First-principles data

compound	space group	system	functional	result
Ir2GeSi	Pmc21	-	isotropic Eliashberg theory in r2SCAN	isotropic Migdal–Eliashberg critical temperature 7.4 K
SnBrF3	P4/mmm	-	the Bethe-Salpeter equation (on r2SCAN's bands)	BSE binding energy of the lowest singlet exciton 0.804 eV; singlet–triplet exchange splitting of the lowest exciton 280.0 meV
Hg2Mg2K	I4/mmm	-	PBE	total magnetic moment per atom 0.0 μB per atom
Tl3Mg	Pm-3m	-	isotropic Eliashberg theory in PBEsol	isotropic Migdal–Eliashberg critical temperature 3.3 K
GeTe3I2	P-3m1	-	rev-vdW-DF2	total magnetic moment per atom 0.0 μB per atom
NiTe	R-3m	-	phonons alone in PBEsol, at 300 K	electron MFP at 300 K 6.5 nm
SnKCl3	P212121	-	r2SCAN+rVV10	volume per atom 28 Å^3/atom
TlFeOF2	P4/mmm	-	r2SCAN	CB to CB+1 separation ΔE at the CBM k-point 0.50 eV; valence-band DOS effective mass 3.39 m_0; lowest hole effective mass in any crystal direction 1.11 m_0; m_h* along the heaviest direction 2.18 m_0; energy separation to the next band at the valence band maximum 0.03 eV; minimum interband spacing to the next-higher band over near-edge electron states 0.50 eV
CaHg2	P6/mmm	-	linear response in PBEsol	EPC constant λ 0.50
GaCa2SiC6	P3m1	-	r2SCAN	total magnetic moment per atom 0.0 μB per atom
SnMg6Si2	Immm	no spin	r2SCAN	volume per atom 23 Å^3/atom
ScRbSe4	P4/nbm	-	HSE06	theoretical electronic band gap 0.9 eV